Simulation summary

Nb4Co5Bi5 (I-4) | r2SCAN meta-GGA | mean force-constant self-term for Nb 197 N/m | mean force-constant self-term for Co 184 N/m | mean force-constant self-term for Bi 188 N/m
IrBaTeO$_{6}$ (#149) | r2SCAN meta-GGA | mean force-constant self-term for Ba 82 N/m | mean force-constant self-term for Ir 634 N/m | mean force-constant self-term for Te 635 N/m | mean force-constant self-term for O 219 N/m
SrZn(OH)$_{4}$·H$_{2}$O (#2) | r2SCAN meta-GGA | mean force-constant self-term for Sr 123 N/m | mean force-constant self-term for Zn 199 N/m | mean force-constant self-term for O 388 N/m | mean force-constant self-term for H 260 N/m
caesium hexafluoronickelate(IV) (#225) | r2SCAN+U | mean force-constant self-term for Cs 34 N/m | mean force-constant self-term for Ni 765 N/m | mean force-constant self-term for F 143 N/m
Al$_{5}$AuS$_{8}$ (#216) | r2SCAN meta-GGA | mean force-constant self-term for Au 76 N/m | mean force-constant self-term for Al 146 N/m | mean force-constant self-term for S 162 N/m
Ni$_{13}$Dy$_{3}$B$_{2}$ (#191) | r2SCAN meta-GGA | mean force-constant self-term for Dy 115 N/m | mean force-constant self-term for Ni 157 N/m | mean force-constant self-term for B 184 N/m
Al$_{16}$Ir$_{7}$Zr$_{6}$ (#225) | r2SCAN meta-GGA | mean force-constant self-term for Zr 140 N/m | mean force-constant self-term for Ir 193 N/m | mean force-constant self-term for Al 150 N/m
BaAgBiS3 (barium silver bismuth sulfide) (P2_1/m, #11) | r2SCAN+rVV10 | mean force-constant self-term for Ag 54 N/m | mean force-constant self-term for Ba 65 N/m | mean force-constant self-term for Bi 89 N/m | mean force-constant self-term for S 77 N/m
Fe$_{2}$Dy$_{2}$Si$_{2}$C (#12) | r2SCAN meta-GGA | mean force-constant self-term for Dy 139 N/m | mean force-constant self-term for Fe 251 N/m | mean force-constant self-term for Si 161 N/m | mean force-constant self-term for C 247 N/m
higher manganese silicide Mn$_{4}$Si$_{7}$ | r2SCAN meta-GGA | mean force-constant self-term for Mn 322 N/m | mean force-constant self-term for Si 205 N/m
PbRa$_{2}$O$_{4}$ (#139) | r2SCAN meta-GGA | mean force-constant self-term for Ra 90 N/m | mean force-constant self-term for Pb 336 N/m | mean force-constant self-term for O 106 N/m
In$_{6}$PtGe$_{2}$O$_{9}$ (#225) | r2SCAN meta-GGA | mean force-constant self-term for Pt 253 N/m | mean force-constant self-term for In 155 N/m | mean force-constant self-term for Ge 564 N/m | mean force-constant self-term for O 210 N/m
germanium ditelluride (#122) | r2SCAN+rVV10 | mean force-constant self-term for Ge 161 N/m | mean force-constant self-term for Te 93 N/m
Cr$_{3}$Cu$_{2}$GeS$_{8}$ (#166) | r2SCAN meta-GGA | mean force-constant self-term for Cu 87 N/m | mean force-constant self-term for Cr 182 N/m | mean force-constant self-term for Ge 126 N/m | mean force-constant self-term for S 152 N/m
Ca3GeN (Pm-3m) | r2SCAN meta-GGA | mean force-constant self-term for Ca 84 N/m | mean force-constant self-term for Ge 39 N/m | mean force-constant self-term for N 117 N/m
LaIr2O6 (P-31m) | r2SCAN meta-GGA | mean force-constant self-term for La 108 N/m | mean force-constant self-term for Ir 618 N/m | mean force-constant self-term for O 198 N/m
epsilon-iron(III) oxide-hydroxide | r2SCAN+U | mean force-constant self-term for Fe 248 N/m | mean force-constant self-term for O 275 N/m | mean force-constant self-term for H 220 N/m
monoclinic aluminum orthoniobate | r2SCAN meta-GGA | mean force-constant self-term for Al 279 N/m | mean force-constant self-term for Nb 645 N/m | mean force-constant self-term for O 268 N/m